Simulation summary

At the harmonic transition-state theory on RPBE//rev-vdW-DF2 level, the reaction CHC(CH)O* → CHCO* + CH* on Ru(10-15) shows a log10(kf/s⁻¹) at 200 °C of 4.4, a log10(kf/s⁻¹) at 300 °C of 6.0, a log10(kf/s⁻¹) at 400 °C of 7.1 and a log10(k_rev/s⁻¹) at 300 °C, per site at unit coverages of -0.5. According to harmonic transition-state theory on optB88-vdW//rev-vdW-DF2, the reaction IrO(chd)* → Ir(chd)* + O* on Ir(211) (chd: 1,3-cyclohexadiene) (remark: the same calculation in rev-vdW-DF2 missed its lab check on barriers; the saddle has no imaginary mode on a rigid slab) has a log10(kf/s⁻¹) at 200 °C of 9.4, a log10(kf/s⁻¹) at 300 °C of 10.0, a log10(kf/s⁻¹) at 400 °C of 10.4 and a log10(k_rev/s⁻¹) at 300 °C, per site at unit coverages of 1.6. At the harmonic transition-state theory on r2SCAN+rVV10//rev-vdW-DF2 level, MoOCl2(ads) → MoOCl(ads) + Cl(ads) on Si-terminated Mo5Si3(110) (remark: the same calculation in rev-vdW-DF2 missed its lab check on barriers; the barrier may be too low, as DFT didn't follow the whole path; the saddle is mainly another motion than the bond's breaking) shows a log10(kf/s⁻¹) at 200 °C of 4.1, a log10(kf/s⁻¹) at 300 °C of 5.8, a log10(kf/s⁻¹) at 400 °C of 7.0 and a log10(k_rev/s⁻¹) at 300 °C, per site at unit coverages of 4.5. According to harmonic transition-state theory on RPBE//rev-vdW-DF2, the reaction CH2NCH2* + O* → CH2NCH* + OH* on Cu(111) has a common logarithm of the rate constant of the forward reaction in s⁻¹ per site, at 200 °C and unit coverages of 3.3, a common logarithm of the rate constant of the forward reaction in s⁻¹ per site, at 300 °C and unit coverages of 5.0, a common logarithm of the rate constant of the forward reaction in s⁻¹ per site, at 400 °C and unit coverages of 6.2 and a log10(k_rev/s⁻¹) at 300 °C, per site at unit coverages of 4.1. According to harmonic transition-state theory on optB88-vdW//rev-vdW-DF2, CHCO* → CHC* + O* on Rh(111) with 6.0 × 10¹⁴ O atoms/cm² present beforehand (in-plane cell area 1.01 nm²) (remark: the same calculation in rev-vdW-DF2 missed its lab check on clean surfaces' barriers; the barrier may be too high, as the path starts above the reactants' lowest state; the layer rearranges into a higher form than its reference, and a lower one may exist) has a log10(kf/s⁻¹) at 200 °C of -14.4, a log10(kf/s⁻¹) at 300 °C of -9.7, a log10(kf/s⁻¹) at 400 °C of -6.4 and a log10(k_rev/s⁻¹) at 300 °C, per site at unit coverages of 0.6. According to harmonic transition-state theory on rev-vdW-DF2, the Al(CH3)2 + TiCl4 → Al(CH3)2Cl + TiCl3 reaction with all species adsorbed on Al-terminated Al3Ti(110) (remark: this method missed its lab check on barriers; further bonds break past the saddle) has a common logarithm of the rate constant of the forward reaction in s⁻¹ per site, at 200 °C and unit coverages of 7.2, a common logarithm of the rate constant of the forward reaction in s⁻¹ per site, at 300 °C and unit coverages of 8.1 and a common logarithm of the rate constant of the forward reaction in s⁻¹ per site, at 400 °C and unit coverages of 8.8. According to harmonic transition-state theory on rev-vdW-DF2, hydrogen loss from adsorbed CH3CHCH (CH3CHCH* → CH3CCH* + H*) on the Mo/Si-terminated (110) slab of tetragonal MoSi2 (remark: this method missed its lab check on barriers) has a log10(kf/s⁻¹) at 200 °C of 11.1, a log10(kf/s⁻¹) at 300 °C of 11.4, a log10(kf/s⁻¹) at 400 °C of 11.6 and a log10(k_rev/s⁻¹) at 300 °C, per site at unit coverages of 6.6. According to harmonic transition-state theory on RPBE//rev-vdW-DF2, the SiCl2OH* → SiCl2* + OH* step on ruthenium/silicon-terminated CsCl-type RuSi(110) has a log10(kf/s⁻¹) at 200 °C of 2.7, a log10(kf/s⁻¹) at 300 °C of 4.5, a log10(kf/s⁻¹) at 400 °C of 5.7 and a log10(k_rev/s⁻¹) at 300 °C, per site at unit coverages of 9.5. According to harmonic transition-state theory on rev-vdW-DF2, the reaction CHNH* → HCN* + H* on Si-terminated ZrSi2(021) (axes c < a < b) (remark: this method missed its lab check on barriers) has a log10(kf/s⁻¹) at 200 °C of 2.3, a log10(kf/s⁻¹) at 300 °C of 4.1, a log10(kf/s⁻¹) at 400 °C of 5.4 and a log10(k_rev/s⁻¹) at 300 °C, per site at unit coverages of 2.4. At the harmonic transition-state theory on rev-vdW-DF2 level, the reaction Ti(CH3)Br3* + H* → TiBr3* + CH4* on Al-terminated γ-TiAl(110) (remark: this method missed its lab check on barriers; a much lower path may exist) shows a common logarithm of the rate constant of the forward reaction in s⁻¹ per site, at 200 °C and unit coverages of -2.2, a common logarithm of the rate constant of the forward reaction in s⁻¹ per site, at 300 °C and unit coverages of 0.5, a common logarithm of the rate constant of the forward reaction in s⁻¹ per site, at 400 °C and unit coverages of 2.5 and a log10(k_rev/s⁻¹) at 300 °C, per site at unit coverages of -0.7. At the harmonic transition-state theory on rev-vdW-DF2 level, the reaction Hf(N(CH3)2)2(NH)* → Hf(N(CH3)2)(NH)* + N(CH3)2* on Hf/N-terminated HfN(100) (remark: this method missed its lab check on barriers; the program warned about an electronic state) shows a log10(kf/s⁻¹) at 200 °C of -1.6, a log10(kf/s⁻¹) at 300 °C of 1.0, a log10(kf/s⁻¹) at 400 °C of 2.8 and a log10(k_rev/s⁻¹) at 300 °C, per site at unit coverages of 3.2. According to harmonic transition-state theory on RPBE//rev-vdW-DF2, CH3OH(ads) → CH2OH(ads) + H(ads) on Si-terminated NbSi2(10-12) has a log10(kf/s⁻¹) at 200 °C of 0.2, a log10(kf/s⁻¹) at 300 °C of 2.3, a log10(kf/s⁻¹) at 400 °C of 3.9, a log10(k_rev/s⁻¹) at 300 °C, per site at unit coverages of 2.0 and a log10 of the fraction of gas-phase collisions with the surface that lead to reaction at 300 °C of -13.7.